formula  space group  case  method  remark  electron affinity [eV]
YAgOSe (11-20) surface  R-3m, #166  5.9 Å film  LDA  doubtful: the cells may differ in a second way, such as a distortion that only some of them made, so their differences needn't come from the stated change  3.6
TlSe-type InGaTe2  I4/mcm  (100) surface, 8.3 Å film  HISS  -  4.8